Calculated properties

[HSE06-D3(BJ)//r2SCAN+rVV10] a-Si3N4 surface bearing 4.3 NH2 groups and 4.3 NH groups per nm², reaction N-[C4H8O]* + Ru(EtCp)(dmpd) → N-Ru(EtCp)* + [C4H8O]dmpd* (Ru(EtCp)(dmpd) = (2,4-dimethylpentadienyl)(ethylcyclopentadienyl)ruthenium) at a full inhibitor layer of butanal (bound by butanal → C4H8O*; 0.9 per nm²), 1.16 nm² supercell (remark: not checked against measurements; crowded by its periodic images; from a constrained structure, not a true saddle; its edge-sharing tetrahedra may be unusually reactive; one patch of a glass that a learned potential made; the slab has a lower form): ΔE‡ (from the adsorbed state) = 6.87 eV
[rev-vdW-DF2//r2SCAN+rVV10] otherwise H-covered Si(001) with a (2×1) reconstruction, reaction PH2* + H* → PH* + H2(g) (elimination from an adsorbed fragment; the group's H leaves with the other site's H) at the two atoms of one dimer (Ge-PH2 and Ge-H), 2.36 nm² surface cell (remark: not checked against measurements; a spin crossing wasn't calculated; its electronic state is in doubt): activation barrier = 1.88 eV, max(Ej − Ei) over all states i and later states j of the reaction path, including the desorbed state = 1.99 eV